Computed values

Sr₂Si₃O₈ (#14) was studied in r2SCAN0, where its total magnetic moment per atom equals 0.00 Bohr magnetons per atom.
Within r2SCAN+rVV10, Sc₂SnTe₄ (#166) is found to have a total magnetic moment per atom of 0.00 Bohr magnetons per atom.
Within r²SCAN, YRh3As2 (C2/m) is found to have a total magnetic moment per atom of 0.00 Bohr magnetons per atom.
Ag3InGa2Se6 (I-4) was studied in r²SCAN, where its total magnetic moment per atom equals 0.00 Bohr magnetons per atom.